Simulation summary

| crystal | case | functional | remark | result |
|---|---|---|---|---|
| Si(100)-(2×1), with one H on each dimer atom, carrying the product of Si-H* + RuCp2 → Si-Ru(C5H5)* + CpH | H2 adsorbed, 1.18 nm² cell | r²SCAN+rVV10 | - | shortest distance from the molecule's H to the surface's H 2.77 Å |
| TiN(111), with a full layer of O in the places of the next N, and H on one O in three, carrying the product of O-H* + RuCpEt(CO)2 → O-RuEt(CO)2* + CpH | H2 adsorbed, 0.93 nm² cell | r²SCAN+rVV10 | the precursor's own reaction is doubtful | shortest distance from the molecule's H to the surface's H 2.20 Å; net Bader charge of the adsorbed molecule 0.01 e |